First-principles data

[RPBE] Ti2AlC [P6_3/mmc], MAX phase, shear system (0001)[1-100], all other stress components held at zero (remark: not checked against measurements): shear strain (engineering) at peak stress = 11.4 %
[r2SCAN+rVV10] Ge(100)-(2×1):H,OH with one of each on every dimer and all OH along the same edge of the row, N atom (in C4H13N2Si; bonded to 2 C and Si; accepting an H bond from O) of the adsorbed product of the step O-H* + SiH(NMe2)3 → O-SiH(NMe2)2* + HNMe2, adsorbed at a surface density of 0.78 × 10¹⁴ per cm² (remark: the product may have lower forms): N–C bond length = 1.46 Å, N–Si bond length = 1.73 Å, H-bond distance as acceptor, measured to the H on the donor O = 1.85 Å, vertical distance above the highest heavy atom of the adsorbate-free surface = 1.6 Å
[DD-RSH-CAM] HfSiO4 [I41/amd], W on Si's site (remark: spin-orbit coupling matters here, and is left out; less sure for a partly filled d or f shell): charge-state transition level (2+/+) referenced to the VBM = 4.29 eV, charge-state transition level (2+/+) under the CBM = 4.60 eV, charge-state transition level (+/0) referenced to the VBM = 5.23 eV, charge-state transition level (+/0) under the CBM = 3.66 eV, charge-state transition level (0/-) referenced to the VBM = 6.51 eV, charge-state transition level (0/-) under the CBM = 2.39 eV
[PBEsol ΔSCF on HSE06 geometries] amorphous InGaZnO4 capped with amorphous Al2O3, O atom (bonded to 3 Al at 1.77 to 2.00 Å; 2.2 Å from the defect's centre; 5.4 Å into the amorphous Al2O3 from the other interface) at an O vacancy (charge +2; 5.1 Å into the amorphous Al2O3 from the interface) in a stack (remark: atoms' shifts narrowly missed their lab check; one small model of the interface; includes a wider rearrangement of the stack): O 1s chemical shift from the average binding energy in the bulk-like region of the amorphous Al2O3 in the absence of the defect = 1.01 eV, initial-state component of the O 1s binding-energy shift, referenced to the average peak position inside the pristine a-Al2O3 = 1.11 eV, screening contribution to the O 1s binding-energy shift with respect to the average inside the a-Al2O3 without the defect = -0.10 eV